Q: What does RPBE//r2SCAN+rVV10 give for the reaction Ta-O-H* + LaCp3 → Ta-O-La(C5H5)2* + CpH (next cycle's ligand exchange; following O-H* + TaCl5 → O-TaCl4* + HCl and then O-TaCl4* + H2O → O-TaCl3(OH)* + HCl and then O-TaCl3(OH)* + H2O → O-TaCl2(OH)2* + HCl and then O-TaCl2(OH)2* + H2O → O-TaCl(OH)3* + HCl and then O-TaCl(OH)3* + H2O → O-Ta(OH)4* + HCl; the grafted Ta is bonded to one O and one OH of the surface) on α-cristobalite SiO2(101) with 4.9 single silanols per nm² (1.63 nm² cell) (remark: r2SCAN+rVV10 missed its lab check on barriers)?
A: The forward barrier from the adsorbed state is 0.48 eV, the ΔETS (vs. separated reactants) is 0.54 eV, the Ea,rev (from adsorbed products) is 0.58 eV and the overall barrier Eb (biggest climb from any state to a downstream state, up to and including desorption) is 0.54 eV.

Q: What does HSE06-D3(BJ)//r2SCAN+rVV10 give for the reaction N-H* + N-Zr(C5H5)(NMe2)2* → (N)2Zr(C5H5)(NMe2)* + HNMe2 (later ligand exchange; following N-H* + ZrCp(NMe2)3 → N-Zr(C5H5)(NMe2)2* + HNMe2; the grafted Zr is bonded to one NH of the surface) on β-Si3N4(0001) with 6.0 NH2 and 6.0 NH per nm² (1.50 nm² cell) (remark: r2SCAN+rVV10 missed its lab check on barriers; may be largely strain)?
A: The reaction barrier is 0.83 eV and the Ea,rev (from adsorbed products) is 0.95 eV.

Q: What does RPBE//r2SCAN+rVV10 give for the etch step (*Si)2(*SiF)SiF + H2O(g) → (*Si)2SiF(OH) + *SiHF (H2O breaking the Si-Si dimer bond) on Si(100)-(2×1):F with one F per dimer atom (A_cell = 1.18 nm²) (remark: r2SCAN+rVV10 missed its lab check on barriers)?
A: The forward barrier from the adsorbed state is 1.23 eV.

Q: What does r2SCAN+rVV10 give for the etch step XeF2(g) → F (on 1 Si) + XeF (on 1 Ge) (XeF2 breaking its Xe-F bond) on bare Si0.5Ge0.5(100), with buckled dimers (p(2×2)) (1.22 nm² cell) (remark: not checked against measurements; no saddle was found; one random arrangement of the alloy)?
A: The Ea from the start of the path is 0.00 eV.

Q: What does RPBE//r2SCAN+rVV10 give for the etch step *Al + *OH + HF(g) + HF(g) → *Al-F + HF(g) + H2O(g) (HF turning OH into H2O, with a second HF as the proton's relay) on hydroxylated α-Al₂O₃(11̄02) with surface densities of 4.1 nm⁻² terminal OH and 4.1 nm⁻² bridging OH (A_cell = 1.22 nm²) (remark: not checked against measurements; a higher saddle may lie on the way; a lower path may exist; the saddle covers only a later part of the step)?
A: The Ea from the start of the path is 0.48 eV, the ΔETS vs. isolated reactants is -1.18 eV and the max(E_later − E_earlier) over all pairs of states on the reaction pathway, desorption included is 1.46 eV.

Q: What does r2SCAN+rVV10 give for the etch step Br2(g) → Br (on a further Ge and a further Ge) + Br (on the site's own Ge), with the surface's Ge-Ge parted, and Ge-F formed (the first reaction of Br2 near the Ge-Ge back bond of (*Ge)2GeF2; once the site has reacted with 1 F2) on Ge(100)-(2×1):F with one F per dimer atom (A_cell = 1.28 nm²) (remark: this method missed its lab check on barriers; another bond may react more easily)?
A: The forward barrier from the adsorbed state is 0.43 eV, the ΔETS vs. isolated reactants is 0.10 eV, the ΔE‡_rev is 1.64 eV and the ΔE‡_overall (maximum of Ej − Ei with state j after state i) is 0.43 eV.

Q: What does HSE06-D3(BJ)//r2SCAN+rVV10 give for the reaction Sb(CH3)3(g) → Sb(CH3)2* + CH3* (dissociative adsorption; Sb(CH3)2 goes to the Ga atom and CH3 to the As atom) at the two atoms of one dimer (bare Ga and bare As) on clean GaAs(001)-c(4×4)α (the dimer is the middle one of its block, 1.28 nm² cell) (remark: r2SCAN+rVV10 missed its lab check on barriers; a lower path may exist)?
A: The Ea (relative to the adsorbed state) is 2.59 eV, the energy of the transition state above the separated reactants is 1.11 eV and the backward reaction barrier is 2.54 eV.

Q: What does r2SCAN+rVV10 give for the reaction NH2* + H* → NH* + H2(g) (elimination from an adsorbed fragment; the group's H leaves with the other site's H, and its N atom bonds to that site) at two bonded surface atoms (In-NH2 and N-H) on otherwise clean InN(101̄0) surface (in-plane supercell area 1.61 nm²) (remark: not checked against measurements; a higher saddle may lie on the way; the surface rearranged as it relaxed)?
A: The ΔE‡ is 4.03 eV and the barrier for the back reaction out of an intermediate is 1.05 eV.